First-principles data

LAK on r2SCAN geometries predicts that a Zn atom (bonded to 5 O at 1.96 to 2.15 Å) in low-density non-crystalline InGaZnO4 (mass density 5.53 g/cm³) (sample 7, generated by quenching, no defect introduced) (remark: such values missed their lab check; a learned potential made the glass) has a quadrupole coupling C_Q of ⁶⁷Zn of 15.2 MHz. r2SCAN+rVV10//rev-vdW-DF2 gives the dissociation of adsorbed Al(N(CH3)2)2(Cp) into adsorbed Al(N(CH3)2)2 and adsorbed Cp on Al/Ir-terminated IrAl(110) (remark: this method puts whole depositions too far uphill) a reaction energy (each species adsorbed separately) of -0.19 eV. r2SCAN on HSE06 geometries gives Cr on In's site in bixbyite In2O3 (Ia-3) (charge +1, spin 1, on the In site with 6 O at a mean 2.19 Å, about C2 symmetry, nucleus: In with 6 O at 2.12 to 2.32 Å, 3.37 Å from the atom with the most spin, mean of 2 alike) (remark: the isotropic part lacks core polarization) an isotropic ¹¹⁵In hyperfine coupling a of 39.8 MHz and an axial ¹¹⁵In hyperfine coupling b (A∥ = a + 2b) of 1.10 MHz. DFT-r2SCAN gives wurtzite AlN doped with 4.17% Dy on the cation sites (single-domain, fully relaxed Al46Dy2N48 supercell, one special quasi-random structure) (remark: not checked against measurements) an elastic constant C11 of 381 GPa, an elastic constant C12 of 136 GPa, an elastic constant C13 of 110 GPa, an elastic constant C33 of 357 GPa and an elastic constant C44 of 114 GPa. scalar-relativistic Hartree-Fock predicts that an isolated Rb⁰–Os⁰ atom pair (lowest state found, impact parameter b = 0, vs. Ecm) (remark: not checked against measurements) has a distance of closest approach (at 300 eV) of 0.947 Å, a distance of closest approach (at 1000 eV) of 0.699 Å and a distance of closest approach (at 3000 eV) of 0.514 Å. rev-vdW-DF2 gives the band of the Si-O stretch of O bonded to Hf and Si (the higher in wavenumber of 2 such; one mode per cell) at the reacting site after the step O-H* + O-Hf(NEtMe)3* → (O)2Hf(NEtMe)2* + HNEtMe (earlier: Hf(NEtMe)4 binds at O-H and loses NEtMe as HNEtMe) on amorphous SiO2 with a surface OH density of 4.1 nm⁻² (1.5 nm² surface cell) (remark: not checked against measurements; one small patch, and a learned potential made the glass; the product may have lower forms) an infrared intensity (per cell, field normal to the surface) of 120 km/mol. r2SCAN+rVV10 predicts that Pca2₁ Hf0.5Zr0.5O2 with La on 6.25% and Ta on 6.25% of the cation sites ((001) layer biaxially strained by -2%, one Hf14Zr14La2Ta2O64 quasirandom cell, no configurational averaging) (remark: not checked against measurements) has a lattice constant a of 5.167 Å, a lattice constant b of 4.977 Å and a lattice constant c of 5.171 Å. r2SCAN+rVV10 predicts that the reaction Si-O + H2O → Si-OH + H-O of one molecule with one Si-O bond in MgSiO3 with an amorphous structure (at one 1.61 Å bond picked as typical, with the attacked Si bonded to 4 O, and the leaving O to 1 Si and 3 Mg at angles of 82°, 99° and 113° to the bond, in the product) (remark: a learned potential made the glass; other bonds change too; the attacked bond doesn't fully break) has a distance from the attacked Si to the leaving O of 1.73 Å, a distance from the attacked Si to the molecule's O of 1.74 Å, a distance from the molecule's O to the transferred H of 2.38 Å and a distance from the leaving O to the transferred H of 0.99 Å.